According to r2SCAN ΔSCF on r2SCAN+rVV10 geometries, an N atom (in C9H24HfN3; bonded to 2 C and Hf, and to Al of the surface; one of 2 alike) of the adsorbed product of the step O-H* + Hf(NEtMe)4 → O-Hf(NEtMe)3* + HNEtMe on chlorinated (0001) surface of α-Al$_{2}$O$_{3}$ carrying 5.1 terminal (singly bonded) Cl and 5.1 bridging OH per nm² (coverage 0.73 per nm²) (remark: not checked against measurements; the product may have lower forms) has a N 1s core-level shift relative to N bonded to 2 C and one Hf in gas-phase Hf(NEtMe)4 of 2.54 eV, a N 1s core-level shift in the initial-state approximation, referenced to N bonded to 2 C and one Hf in the free Hf(NEtMe)4 molecule of 3.29 eV and a relaxation contribution to the N 1s chemical shift, referenced to N bonded to 2 C and one Hf in the free Hf(NEtMe)4 molecule of -0.75 eV. At the r²SCAN level, a Ga atom (neighbours O at 1.82, 1.83 and 1.86 Å; H at 1.60 Å; nearest metal Ga at 3.13 Å; 1.6 Å from the defect) at an O vacancy with one H 2.1 Å away (charge -1; as H on metal; the missing O was bonded to 3 Ga; the metals nearest to the vacant site are Ga at 1.7 Å, In at 1.7 Å, Ga at 2.7 Å, Ga at 3.3 Å and Ga at 3.4 Å) in amorphous In-Ga-O with In:Ga = 1:1 (remark: not checked against measurements; a learned potential made the glass; metals trap two of the electrons, and in HSE06 such forms are almost never as stable as charge +1; includes a lasting rearrangement of the glass; without the cell's charged background, about 0.2 eV higher per unit of positive charge; with the core hole its sign may differ) shows a ΔE$_{B}$(Ga 1s, initial state) with respect to the pristine-film Ga average of -0.16 eV and an initial-state ΔBE(Ga 1s) vs. the same atom without the defect of -0.07 eV.